{"compound": "MgPo", "space_group": "F-43m", "method": "r2SCAN, averaged at 300 K, over all directions", "mean hole effective mass m_h* [m_0]": 0.85}